Simulation summary

Task: estimate the an optimally tuned hybrid (PBE-based, with a spin-orbit correction) result for GaAl2Te3 (space group C2/m).
Answer: calculated E_g,dir − E_g,fund (OT hybrid functional) 0.11 eV